Compound & Symmetry & Theory & Conduction-band effective mass [m0] \\
\hline
SnScCuS3 & Pnma & r2SCAN & 1.10 \\
MnMgP2O7 & P-1 & r²SCAN+U & 0.53 \\
TcCuF7 & C2/c & r2SCAN & 37.00 \\
TlNaCl2 & R-3m & r²SCAN+rVV10 & 0.61 \\
bismuth bromide & C2/m & r²SCAN+rVV10 & 0.73 \\
GaCaBa2Te5 & Cmc21 & r²SCAN+rVV10 & 0.73 \\
mercury(II) tellurite & P-1 & r2SCAN & 1.00 \\
Np2PaTl2Se6 & C2/m & r²SCAN+rVV10 & 2.90 \\
ScYCsI6 & C2 & r²SCAN+rVV10 & 3.90 \\
BiInRh2Nb2 & I-42d & r2SCAN & 0.33 \\
Rb7O2Br3 & I4/mmm & r²SCAN+rVV10 & 0.40 \\
FeNbO4 & I-4m2 & r²SCAN+U & 0.58 \\